Simulation summary

An O atom (bonded to 2 In and 1 Zn; 3.83 Å from the defect) at interstitial H (charge -1; as a hydroxyl; nearest metals Zn at 2.6 Å, Zn at 2.7 Å, In at 2.7 Å, Ga at 3.1 Å and Ga at 3.3 Å) in glassy InGaZnO₄ was studied in LAK on r²SCAN geometries (remark: such values missed their lab check; a learned potential made the glass; metals trap two of the electrons, and in HSE06 such forms are almost never as stable as charge +1; includes a lasting rearrangement of the glass), where its ¹⁷O NMR quadrupolar coupling parameter C_Q equals 5.26 MHz.